Simulation summary

Crystal; Case; Method; max. O restoring force [eV/Å]; Outward normal displacement of O at peak force [Å]; Ejection angle from the surface normal as the O clears the surface [deg]; E∥ of O as it clears the surface [eV]; Slab KE as O clears the surface [eV]; Displacement of the most displaced slab atom as the oxygen atom clears the surface [Å]
monolayer of MoS2, then modified (added O: 0.7 per nm²); recoil ejection of O from the surface, single recoil event of 4.231 eV, outermost O knocked outward at 0° to the surface normal, 1 O-S bond to the substrate, 1.40 nm² supercell at 0 K; r2SCAN molecular dynamics; 5.99; 0.35; 0; 0.00; 0.32; 0.15